First-principles data

Task: estimate the r²SCAN+U result for TiZr2O3 (P-6, No. 174).
Answer: E_f -2.83 eV per atom

Task: estimate the r2SCAN result for Cu2Te (P6_3/mmc, No. 194).
Answer: E_f 0.19 eV per atom
Measurements on Cu2Te (phase not stated) find a formation enthalpy of -10 kcal/mol (298 K).

Q: What does r²SCAN+U give for Cu2CaO3 (Cmmm, No. 65)?
A: The E_f is -1.61 eV per atom.

Task: estimate the HSE06 result for ordered PbSe0.5S0.5 (R-3m, No. 166).
Answer: E_f -0.58 eV per atom

Q: What does r2SCAN give for TiLu2O5 (Cmcm, No. 63)?
A: The E_f is -3.62 eV per atom.

Task: estimate the r²SCANh result for Bi2CaTe4 (R-3m, No. 166).
Answer: E_f -0.73 eV per atom

Task: estimate the r2SCAN result for PdS (P6_3/mmc, No. 194).
Answer: E_f -0.24 eV per atom
As measured, PdS (P42/m) has a formation enthalpy of -75 kJ/mol.

Q: What does HSE06 give for Al2Ga2Au3CuTe8 (P-4, No. 81)?
A: The E_f is -0.39 eV per atom.

Q: What does HSEsol give for In3CsTe4 (C2/c, No. 15)?
A: The E_f is -0.58 eV per atom.

Q: What does r2SCAN give for CuIr2HfMg2 (P4/mmm, No. 123)?
A: The E_f is -0.60 eV per atom.

Task: estimate the r²SCAN+rVV10 result for ordered KTl2LaSe0.25S2.75 (Pm, No. 6).
Answer: E_f -1.42 eV per atom

Task: estimate the r2SCAN result for SiS (Pmma).
Answer: E_f -0.48 eV per atom

Task: estimate the r²SCAN+rVV10 result for Ba2PI (R3m, No. 160).
Answer: E_f -1.69 eV per atom

Task: estimate the r2SCAN result for NaBaBr3 (Cmcm).
Answer: E_f -2.23 eV per atom

Task: estimate the r²SCAN+rVV10 result for Sb2TeSeS (R3m, No. 160).
Answer: E_f -0.23 eV per atom

Q: What does r²SCAN+rVV10 give for BiSb2Te (R3m, No. 160)?
A: The E_f is 0.00 eV per atom.

Task: estimate the r2SCAN result for HfB2O5 (P3_1, No. 144).
Answer: E_f -2.96 eV per atom

Task: estimate the r2SCAN result for LiSi3B (Pnma, No. 62).
Answer: E_f 0.01 eV per atom

Task: estimate the r2SCAN result for Tc2YGe2 (I4/mmm, No. 139).
Answer: E_f -0.46 eV per atom

Q: What does r2SCAN give for Al2AgLiTe4 (Pc, No. 7)?
A: The E_f is -0.65 eV per atom.

Task: estimate the r2SCAN result for HfScN2 (R-3m, No. 166).
Answer: E_f -2.12 eV per atom

Task: estimate the r2SCAN result for InAuTi (R3m, No. 160).
Answer: E_f -0.34 eV per atom

Task: estimate the r2SCAN result for V6BiLuLa4O24 (I-4m2, No. 119).
Answer: E_f -3.07 eV per atom

Task: estimate the r²SCAN+U result for Cu2Nd2O5 (Pbam, No. 55).
Answer: E_f -2.41 eV per atom

Q: What does r²SCAN+U give for VTaLaNaO6 (Pc, No. 7)?
A: The E_f is -3.11 eV per atom.

Task: estimate the r2SCAN result for TiCoB (P-62m).
Answer: E_f -0.68 eV per atom

Q: What does r2SCAN give for IrRh2 (Cmcm, No. 63)?
A: The E_f is 0.00 eV per atom.

Q: What does r2SCAN give for Eu3Cu2In9 (Immm)?
A: The E_f is -0.39 eV per atom.

Q: What does r2SCAN give for rock-salt AlP (Fm-3m)?
A: The E_f is -0.38 eV per atom.
In experiments on AlP (F-43m), the formation enthalpy is -166.5 kJ/mol (single crystal, 298 K).

Task: estimate the r²SCAN+U result for Ca2TiO4 (Fd-3m).
Answer: E_f -3.32 eV per atom

Q: What does r²SCAN+rVV10 give for Cd2As3P (C2)?
A: The E_f is -0.13 eV per atom.

Task: estimate the r²SCAN+U result for KAgV2Te2O12 (Cc).
Answer: E_f -1.62 eV per atom